Simulation summary

compound  space group  functional  mean atomic volume [Å3/atom]
sodium barium arsenide (NaBaAs)  P6<sub>3</sub>/mmc, #194  HSEsol  29.3
Ga<sub>2</sub>RuOS<sub>2</sub>  P2<sub>1</sub>/c, #14  r2SCAN+rVV10  17.2